We ran DFT-r2SCAN on the (001) Au5 Cu2 surface (space group I4/mmm, no. 139) and found that its surface energy γ is 0.86 J/m2.
We ran r²SCAN+DMFT at 600 K with a fixed double counting on Al1 Co3 Mn2 (space group P-3m1, no. 164) (double counting: fixed, bands: r2scan, kelvin: 600) and found that its smaller of the magnetic-ion shares of the valence and conduction band edge states in DMFT, taken as 0 when no gap exists or a wide band sets it is 0.00 % and its mean long-time local moment on manganese in dynamical mean-field theory is 3.16 Bohr magnetons.
We ran DFT-r2SCAN on Nb1 Ni12 Sb3 (space group P4/mmm, no. 123) and found that its modulus of rigidity (G) is 78 GPa and its modulus of elasticity is 205 GPa.
We ran r²SCAN+DMFT at 600 K with a fixed double counting on Al2 Fe3 Ga1 (space group Pmmm, no. 47) and found that its smaller of the magnetic-ion shares of the valence and conduction band edge states in DMFT, taken as 0 when no gap exists or a wide band sets it is 0.00 %.
When the (211) Ca1 In3 surface (space group Pm-3m, no. 221) is calculated with DFT-r2SCAN, the surface energy γ is 0.65 J/m2.
We ran AFQMC on cohesion (with the RPA's size correction) on Cd1 In1 Sb1 Te1 (space group R3m, no. 160) and found that its AFQMC cohesive energy is 2.579 eV atom⁻¹ and its relative correlation contribution to the cohesive energy is 51 %.
When Al1 I1 Te1 (space group P21/c, no. 14) is calculated with derived from diffusion Monte Carlo on cohesion (with LDA's fixed nodes) and from the RPA on formation and cohesion (on r²SCAN's orbitals), the cohesive energy missed by the RPA is 0.21 eV atom⁻¹.
When La2 O7 Ra1 Sc2 (space group P42/mnm, no. 136) is calculated with DFT-HSE06, the formation energy is -3.49 eV atom⁻¹.
We ran DFT-r2SCAN on the (031) Al1 Nb1 Ni1 surface (space group Imma, no. 74) and found that its surface energy γ is 2.59 J/m2.
We ran Boltzmann equation in r²SCAN+rVV10 on Ba2 Ir1 O5 (space group Pnma, no. 62) (temperature: 300) and found that its average relative linewidth ⟨Γ/ω⟩ at 300 K from the r2SCAN phonon Boltzmann equation is 2.51 % and its off-diagonal fraction κOD/κL at 300 K (BTE, r2SCAN) is 13.66 %.
When Ca4 H5 N1 (space group P-3m1, no. 164) is calculated with DFT-HSE06, the calculated Eg (direct) is 1.34 eV.
When BiInTe (space group P3m1) is calculated with DFT-HSE06, the calculated VBM–CBM gap is 0.00 eV.